Calculated properties

PBEsol on rescaled r2SCAN geometries predicts that a self-supporting film (orientation (100), thickness 0.61 nm) of Al₃Sc (space group Pm3̄m) (3 atomic layers thick, Al-terminated top and bottom, top side covered with 6 ordered N adatoms per nm², current in the [011] direction at 300 K) (remark: not checked against measurements) has a ballistic conductance per width of 2.67 G₀/nm, a ballistic conductance per cross-sectional area of 0.339 ×10¹⁵ S/m², a ratio to the bulk's ballistic conductance per area of 0.588, a ratio to the bulk's conductivity (at the same constant relaxation time) of 0.360 and a ratio to the clean film's ballistic conductance (along the same crystal direction) of 0.480. PBEsol on rescaled r2SCAN geometries gives a self-supporting film (orientation (111), thickness 1.82 nm) of IrAl (space group Pm3̄m) (21 atomic layers, Al-terminated on both sides, T = 300 K, transport along [101̄]) (remark: not checked against measurements) a ballistic conductance per width of 9.03 G₀/nm, a ballistic conductance per cross-sectional area of 0.386 ×10¹⁵ S/m², a ratio to the bulk's ballistic conductance per area of 1.20 and a ratio to the bulk's conductivity (at the same constant relaxation time) of 0.955. PBEsol + non-self-consistent spin-orbit coupling on rescaled r2SCAN geometries predicts that a free-standing 0.49 nm thick (11-20) film of MoP (space group P-6m2) (3 atomic layers, 300 K, current along [1-100]) (remark: not checked against measurements) has a ballistic conductance per width of 2.30 G₀/nm, a ballistic conductance per cross-sectional area of 0.369 ×10¹⁵ S/m², a ratio to the bulk's ballistic conductance per area of 0.596 and a ratio to the bulk's conductivity (at the same constant relaxation time) of 0.346. RPBE on rescaled r2SCAN geometries predicts that a self-supporting film (orientation (111), thickness 1.19 nm) of Ag (space group Fm3̄m) (5-layer slab at 300 K, current in the [12̄1] direction) (remark: not checked against measurements) has a ballistic conductance per width (Fermi level shifted by -0.2 eV) of 12.6 G₀/nm, a ballistic conductance per width (Fermi level shifted by -0.1 eV) of 13.0 G₀/nm, a ballistic conductance per width (Fermi level shifted by +0.1 eV) of 13.2 G₀/nm and a ballistic conductance per width (Fermi level shifted by +0.2 eV) of 13.1 G₀/nm. RPBE on rescaled r2SCAN geometries predicts that a self-supporting film (orientation (100), thickness 0.85 nm) of TiN (space group Fm3̄m) (4-layer slab at 300 K, current in the [001] direction) (remark: not checked against measurements) has a ballistic conductance per width of 12.1 G₀/nm, a ballistic conductance per cross-sectional area of 1.10 ×10¹⁵ S/m², a ratio to the bulk's ballistic conductance per area of 1.00 and a ratio to the bulk's conductivity (at the same constant relaxation time) of 0.864. DFT (r2SCAN) predicts that a free-standing 2.32 nm thick (110) film of RuAl (space group Pm-3m) (11 atomic layers, 300 K, current along [1-10]) (remark: not checked against measurements; magnetic here, unlike the bulk, perhaps spuriously; functionals differ widely on its moments) has a ballistic conductance per width (Fermi level shifted by -0.2 eV) of 30.8 G₀/nm, a ballistic conductance per width (Fermi level shifted by -0.1 eV) of 29.0 G₀/nm, a ballistic conductance per width (Fermi level shifted by +0.1 eV) of 25.6 G₀/nm and a ballistic conductance per width (Fermi level shifted by +0.2 eV) of 22.2 G₀/nm. PBEsol on rescaled r2SCAN geometries predicts that a self-supporting film (orientation (0001), thickness 1.71 nm) of Ru (space group P6₃/mmc) (8-atomic-layer slab, ordered F adsorption on the top side at a coverage of 7.9 × 10¹⁴ atoms/cm², conduction along [112̄0] at 300 K) (remark: not checked against measurements) has a ballistic conductance per width (Fermi level shifted by -0.2 eV) of 28.3 G₀/nm, a ballistic conductance per width (Fermi level shifted by -0.1 eV) of 28.5 G₀/nm, a ballistic conductance per width (Fermi level shifted by +0.1 eV) of 28.9 G₀/nm and a ballistic conductance per width (Fermi level shifted by +0.2 eV) of 30.8 G₀/nm. RPBE on rescaled r2SCAN geometries gives a self-supporting film (orientation (001), thickness 0.7 nm) of Ni₂Si (space group Pnma) (slab of 12 atomic planes cleaved to leave Ni 0.64 Å above the underlying Si plane on each face, conduction along [100] at 300 K) (remark: not checked against measurements) a ballistic conductance per width of 6.11 G₀/nm, a ballistic conductance per cross-sectional area of 0.662 ×10¹⁵ S/m², a ratio to the bulk's ballistic conductance per area of 1.01 and a ratio to the bulk's conductivity (at the same constant relaxation time) of 0.963. RPBE on rescaled r2SCAN geometries predicts that a self-supporting film (orientation (0001), thickness 4.97 nm) of WC (space group P6̄m2) (35 atomic layers, W-terminated on both sides, T = 300 K, transport along [11̄00]) (remark: not checked against measurements; its bands differ slightly from the self-consistent ones) has a ballistic conductance per width (Fermi level shifted by -0.2 eV) of 25.1 G₀/nm, a ballistic conductance per width (Fermi level shifted by -0.1 eV) of 22.3 G₀/nm, a ballistic conductance per width (Fermi level shifted by +0.1 eV) of 16.5 G₀/nm and a ballistic conductance per width (Fermi level shifted by +0.2 eV) of 14.8 G₀/nm. RPBE on rescaled r2SCAN geometries predicts that a self-supporting film (orientation (101̄0), thickness 0.71 nm) of Os (space group P6₃/mmc) (6 atomic layers, both surfaces Os-terminated and cleaved 0.79 Å above the next layer, T = 300 K, transport along [0001]) (remark: not checked against measurements; functionals differ widely on its moments) has a ballistic conductance per width of 13.1 G₀/nm, a ballistic conductance per cross-sectional area of 1.41 ×10¹⁵ S/m², a ratio to the bulk's ballistic conductance per area of 0.997 and a ratio to the bulk's conductivity (at the same constant relaxation time) of 0.480. RPBE on rescaled PBEsol geometries predicts that a self-supporting film (orientation (111), thickness 2.2 nm) of Co (space group Fm3̄m) (11-layer slab at 300 K, current in the [101̄] direction) (remark: not checked against measurements) has a ballistic conductance per width (Fermi level shifted by -0.2 eV) of 34.2 G₀/nm, a ballistic conductance per width (Fermi level shifted by -0.1 eV) of 34.4 G₀/nm, a ballistic conductance per width (Fermi level shifted by +0.1 eV) of 37.4 G₀/nm and a ballistic conductance per width (Fermi level shifted by +0.2 eV) of 39.1 G₀/nm. DFT (r2SCAN) predicts that a free-standing 0.62 nm thick (111) film of Cu (space group Fm-3m) (3 atomic layers, 300 K, current along [1-21]) (remark: not checked against measurements) has a ballistic conductance per width (Fermi level shifted by -0.2 eV) of 8.98 G₀/nm, a ballistic conductance per width (Fermi level shifted by -0.1 eV) of 9.25 G₀/nm, a ballistic conductance per width (Fermi level shifted by +0.1 eV) of 9.62 G₀/nm and a ballistic conductance per width (Fermi level shifted by +0.2 eV) of 9.67 G₀/nm.